Formula; Space group; Case; Theory; Remark; Substitutional energy [eV]
Fe13Ge3; Pm-3m; Bi substituting for Ge, 1 in 6; r2SCAN+rVV10; -; 2.4
PtAuAl₄; P4/mmm; aluminum-site lead, 1 of 16 replaced; AM05; doubtful: it includes the strain energy of another functional's geometry; 1.7